When a surface Ru atom (bonded to 9 Ru, and to Cl of the adsorbate; 1.2 Å below the adsorbate-free surface's top heavy atom) beside intact adsorbed SiH3Cl on Ru(0001) with a quarter monolayer of atomic oxygen adsorbed at hcp hollows in a (2×2) arrangement (0.99 nm⁻² coverage) is calculated with r²SCAN on r²SCAN+rVV10 geometries (remark: at best metastable, as a reacted form is lower), the ground-state q_Bader(Ru) is 0.06 e and the q_Bader(Ru) with the core hole (hole charge included) is -0.22 e.